scalar-relativistic Hartree-Fock run on Al + Al system (two neutral atoms in free space), lowest unrestricted SCF solution located (remark: unlike r2SCAN's) finished: twice the total spin projection (2S_z) at 0.125 Å = 0.00, twice the total spin projection (2S_z) at 0.15 Å = 0.00